HSE06 predicts that SiS2-type beryllium chloride has a calculated Eg (direct) of 8.17 eV.